First-principles data

non-crystalline In-Ga oxide of metal composition In:Ga = 1:5, Ga atom (bonded to 4 O at 1.80 to 1.86 Å), pristine, quenched model 5 by r2SCAN (remark: such values missed their lab check; a learned potential made the glass) => C_Q(⁷¹Ga) 10.7 MHz, electric-field-gradient (EFG) asymmetry η 0.17
A-type La$_2$O$_3$, substitutional carbon on the lanthanum site (CLa), spin magnetic moments of 0 and 1 μB in charge states -1 and -2, respectively, metastable in charge state -1 by DD-r2SCAN (remark: it has rearranged away from the named sites; one charge is never the lowest (negative U); the same atoms are lower as another defect; the host also self-traps holes; such values missed their lab check) => vertical emission energy for radiative capture of a hole by the defect in charge state -2 3.39 eV